Calculated properties

amorphous InGaZnO4 with 6.9 OH per nm², reaction O-H* + Ru(EtCp)2 → O-Ru(EtCp)* + EtCpH (Ru(EtCp)2 = bis(ethylcyclopentadienyl)ruthenium) at a full inhibitor layer of (dimethylamino)trimethylsilane (bound by SiMe3(NMe2) + H* → SiC3H9* + C2H7N; 3.4 per nm²), less one molecule per cell,, 1.16 nm² cell, gas at 10 Pa; transition-state theory on optB88-vdW//r²SCAN+rVV10 (remark: not checked against measurements; one patch of a glass that a learned potential made; the slab has a lower form; with estimated vibrations); lg(r$_{net}$ / s⁻¹) per site, competing pathways excluded, T = 150 °C -38.2; lg(r$_{net}$ / s⁻¹) per site, competing pathways excluded, T = 250 °C -31.3; lg(r$_{net}$ / s⁻¹) per site, competing pathways excluded, T = 350 °C -26.5
amorphous Ga-Zn mixed oxide with a molar Ga-to-Zn ratio of 2:1, O atom (bonded to 1 Ga and 3 Zn at 1.90 to 2.08 Å), defect-free, melt-quenched sample 2; r²SCAN (remark: such values missed their lab check; a learned potential made the glass; the sign means little, as η is near 1); ¹⁷O NMR quadrupolar coupling parameter C_Q -2.57 MHz; electric field gradient asymmetry parameter 0.97
OBO* on Ru(0001); optB88-vdW//rev-vdW-DF2 (remark: the same calculation in rev-vdW-DF2 missed its lab check); formation energy referenced to gas-phase H$_{2}$O, BH$_{3}$ and H$_{2}$ -2.97 eV
surface-bound N(CH$_{3}$)$_{2}$ on the (321) facet of molybdenum, lateral cell area: 1.11 nm²; optB88-vdW//rev-vdW-DF2; mean formation energy per adsorbate at 0.9 per nm², referenced to CH$_{4}$(g), NH$_{3}$(g) and H$_{2}$(g) -0.05 eV; mean formation energy per adsorbate at 1.8 per nm², referenced to CH$_{4}$(g), NH$_{3}$(g) and H$_{2}$(g) -0.08 eV; mean formation energy per adsorbate at 2.7 per nm², referenced to CH$_{4}$(g), NH$_{3}$(g) and H$_{2}$(g) -0.10 eV; mean formation energy per adsorbate at 3.6 per nm², referenced to CH$_{4}$(g), NH$_{3}$(g) and H$_{2}$(g) -0.01 eV; mean formation energy per adsorbate at 4.5 per nm², referenced to CH$_{4}$(g), NH$_{3}$(g) and H$_{2}$(g) 0.24 eV; mean formation energy per adsorbate at 5.4 per nm², referenced to CH$_{4}$(g), NH$_{3}$(g) and H$_{2}$(g) 0.55 eV
gas-phase protolysis InCp + HCOOH → In(HCOO) + CpH; ωB97X-D3(BJ); singlet TS entropy relative to isolated reactants (T = 298 K, p = 1 bar) -147.4 J/(mol K); ZPE correction to the singlet barrier height measured from the isolated reactants -11.5 kJ mol⁻¹
amorphous indium gallium zinc oxide with an atomic ratio of In:Ga:Zn = 4:2:3, O atom (bonded to 1 In, 2 Ga and 1 Zn; to 1 In and 2 Ga without the defect; 3.68 Å from the defect) at interstitial H (charge -1; as a hydroxyl; nearest metals Ga at 2.4 Å, Zn at 2.6 Å, Zn at 2.8 Å, In at 2.9 Å and Ga at 3.0 Å); HSE06 on r²SCAN geometries (remark: such values missed their lab check; a learned potential made the glass; metals trap two of the electrons, and in HSE06 such forms are almost never as stable as charge +1); ¹⁷O NMR quadrupolar coupling parameter C_Q 2.62 MHz
methyl-functionalized amorphous SiO$_{2}$ (model of SiOCH) with 2.8 Si-CH$_{3}$/nm² and 1.4 OH/nm², reaction O-H* + Ru(EtCp)2 → O-Ru(EtCp)* + EtCpH (Ru(EtCp)2 = bis(ethylcyclopentadienyl)ruthenium) at a full inhibitor layer of 1,3-diisopropylimidazol-2-ylidene (bound by IiPr + H* → C9H17N2*; 0.7 per nm²), 1.45 nm² supercell, gas pressure 10 Pa; transition-state theory on rev-vdW-DF2//r²SCAN+rVV10 (remark: not checked against measurements; one patch of a glass that a learned potential made; the slab may have a lower form; with estimated vibrations); Arrhenius activation energy of the reaction from the adsorbed state at 250 °C 2.77 eV; log10 of the rate constant from the adsorbed state in s⁻¹ at 250 °C -13.5; log10 of the reverse rate constant in s⁻¹ at 250 °C 7.9; −k$_{B}$ d ln k$_{des}$/d(1/T) of the gaseous product at 250 °C 1.25 eV; decadic logarithm of the rate constant for release of the gaseous product from the surface in s⁻¹ at 250 °C 7.2; lg of the reactive collision probability at the surface at 250 °C -26.0
clean (001) surface of silicon with 2×1 periodicity, reaction PH3(g) → PH2* + H* (dissociative adsorption; PH2 goes to the Si atom and H to the C atom) at the two atoms of one dimer (bare Si and bare C), lateral cell area of 2.36 nm²; rev-vdW-DF2//r²SCAN+rVV10 (remark: not checked against measurements); E$_{rxn}$ (product vs. separated reactants) -2.28 eV
free-standing α-Al$_{2}$O$_{3}$(0001) slab (corundum, R$\bar{3}$c) with 8 cation layers, hkl for a 4.8 × 4.8 × 13.0 Å cell, ε$_{biax}$ = -2%, bare; r²SCAN+rVV10 (remark: not checked against measurements); ⟨d$_{bond}$⟩ in cation layer 1 from the surface (both faces averaged) 1.782 angstrom; ⟨d$_{bond}$⟩ in cation layer 2 from the surface (both faces averaged) 1.880 angstrom; ⟨d$_{bond}$⟩ in cation layer 3 from the surface (both faces averaged) 1.881 angstrom; ⟨d$_{bond}$⟩ in cation layer 4 from the surface (both faces averaged) 1.877 angstrom
aqueous deprotonation reaction [Sr(OH)(H$_{2}$O)$_{7}$]⁺ → [Sr(OH)$_{2}$(H$_{2}$O)$_{6}$] + H⁺; r²SCAN-D4/SMD//B3LYP-D4 with no outer waters and a literature proton hydration energy (remark: the same calculation in ωB97M-V/SMD missed its lab check; the method's mean absolute error on like measurements is 4.0 log units); acid dissociation exponent at 25 °C 16.9
vacancy on an N site in a TiN(001)/a-Ta$_{2}$O$_{5}$/TiN(001) stack enriched by 5.2 O atoms per square nanometre, topmost electrode plane facing the oxide at interface 1, 5 Ti ligands, N$_{s}$ = 8.6×10¹³ cm⁻²; r²SCAN (remark: one site in one model); nearest Ti-Ti distance spanning the vacancy 3.15 angstrom
H-saturated Ge(100)-(2×1) dimer surface, one H per dimer atom, reaction Ge-H* + Hf(NMe2)4 → Ge-NMe2* + HfH(NMe2)3 (ligand's swap with surface hydrogen), lateral cell area of 1.28 nm²; rev-vdW-DF2//r²SCAN+rVV10 (remark: not checked against measurements); adsorption energy prior to reaction, negative for binding -0.61 eV; reaction energy with both reactants and products at infinite separation 0.87 eV; energy change from the separated reactants to the separated products, at the energetically preferred site found 0.79 eV; ΔE$_{rxn}$ from the separated reactants to the adsorbed products, prior to desorption 0.19 eV; E$_{des}$ of the gaseous product 0.67 eV
hydroxylated monoclinic ZrO2(-111), with 4.5 bridging OH per nm², reaction OH* + aniline → NHPh* + H2O (surface group's replacement), 1.33 nm² cell; ωB97M-V//r²SCAN+rVV10 (remark: not checked against measurements); adsorption energy prior to reaction, negative for binding -1.53 eV
CaF2-type CoSi$_{2}$, O$_{i}$ migration, path: the lowest for long-range travel; r²SCAN (remark: not checked against measurements); E$_{mig}$ 1.16 eV; pressure derivative of the migration barrier, dE_m/dP 0.2 Å³; lowest slope of migration energy vs. tensile biaxial strain in the (001) plane among hop orientations -19 meV/%; rate of change of the diffusion barrier with equibiaxial tensile strain in the (001) plane, highest value over orientations 33 meV/%; minimum strain derivative of the migration barrier over orientations, uniaxial stress along [100] (tensile strain positive) -22 meV/%; (∂E$_{m}$/∂ε)_max over orientations, uniaxial stress along [100], tension positive 10 meV/%
bare (10$\bar{1}$0) face of AlN, surface Al atom (bonded to 3 N, and to C of the adsorbate; 0.1 Å below the adsorbate-free surface's top heavy atom) beside intact adsorbed CO, adsorbate coverage of 1.08 per nm²; HSE06 ΔSCF on r²SCAN+rVV10 geometries (remark: its lab check passed, but had no case like this); Al 2p3/2 relative binding energy (substrate line set to zero) 0.65 eV
diamond cubic Si, vanadium at an interstitial site, charge 0, spin 5/2, about Td symmetry, nucleus: Si with 4 Si at 2.31 to 2.41 Å and 1 V at 2.49 Å, 2.49 Å from the atom with the most spin, mean of 4 alike; PBEsol on HSE06 geometries (remark: the ground state is unsure); atomic spin population (Voronoi partitioning) 0.163 electrons
cluster of 3 Bi atoms on the bare monoclinic HfO$_{2}$($\bar{1}$11) surface, lowest-energy structure lying parallel to the surface; r²SCAN+rVV10; minimum intra-cluster Bi-Bi bond length 2.92 angstrom; d$_{min}$ to surface O 2.21 angstrom; q$_{B}$(cluster) 0.16 e; Hirshfeld-partitioned net spin moment on the supported cluster 0.6 μB; cluster adhesion energy referenced to the unrelaxed gas-phase cluster in its supported shape (positive means bound) 1.97 eV
amorphous TiO2 with 4.1 OH per nm², reaction O-H* + MoO2(acac)2 → O-MoO(OH)(acac)2* (MoO2(acac)2 = bis(acetylacetonato)dioxomolybdenum), 1.46 nm² cell; ωB97M-V//r²SCAN+rVV10 (remark: r2SCAN+rVV10 missed its lab check on barriers; a higher saddle may lie on the way; a lower path may exist; a lower, reacted state exists; one patch of a glass that a learned potential made); barrier height measured from the adsorbed state 1.46 eV
gaseous ZrEt⁻, triplet, anion of: ethylzirconium; ωB97X-D3(BJ); ZPE 1.672 eV; ω$_{min}$ (harmonic) 103 cm^-1; max. harmonic vib. freq. 3077 cm^-1
a shorted capacitor of wurtzite AlN (0001) between VN(001) electrodes, 8 cation planes thick, rock-salt VN strained to fit the film, abrupt single-domain model, planes counted from the interface that the polarization points away from; r²SCAN+rVV10 (remark: not checked against measurements; the electrode is strained by up to 7.3%; an electrode reconstructed); DOS at the Fermi level in cation layer 7 0.0024 per eV per cation; DOS at the Fermi level in cation layer 8 0.013 per eV per cation
MoF$_{5}$⁻(g) → MoF$_{4}$(g) + F⁻(g); ωB97M-V//ωB97X-D3(BJ) (remark: not checked against measurements); ΔE of dissociation at 0 K 3.96 eV
Cu(100), with half a layer of Cl in fourfold hollows (c(2×2)), reaction Cl* + BuSH → SBu* + HCl (BuSH = butanethiol), 1.01 nm² supercell, gas pressure 10 Pa; transition-state theory on r²SCAN+rVV10 (remark: this method missed its lab check on sticking probabilities); lg(r$_{net}$ / s⁻¹) per site, competing pathways excluded, T = 150 °C -11.5; lg(r$_{net}$ / s⁻¹) per site, competing pathways excluded, T = 250 °C -9.6; lg(r$_{net}$ / s⁻¹) per site, competing pathways excluded, T = 350 °C -8.3; lg(r$_{net}$ / s⁻¹) per site, competing pathways excluded, T = 450 °C -7.3
Cd-doped tetragonal (P42/nmc) ZrO$_{2}$ with Cd on 6.25% of cation sites and compensating vacancies on 3.12% of O sites, unstressed, disorder represented by a single Zr$_{30}$Cd$_{2}$O$_{62}$ quasirandom cell; r²SCAN (remark: the same calculation in r2SCAN+rVV10 missed its lab check); mean static k value at fixed strain 50.2; smallest principal static relative permittivity, strain-clamped 22.6; intermediate principal static κ at fixed strain 54.3; largest principal low-frequency dielectric constant, clamped (fixed strain) 73.6
wurtzite ZnO, Mn$_{Zn}$, charge +2, spin 3/2, about Cs symmetry, nucleus: Zn with 4 O at 1.93 to 2.15 Å, 3.27 Å from the atom with the most spin; r²SCAN on HSE06 geometries (remark: the isotropic part lacks core polarization); ⁶⁷Zn Fermi contact parameter a 1.94 MHz; ⁶⁷Zn anisotropic hyperfine constant b (A∥ = a + 2b) 0.21 MHz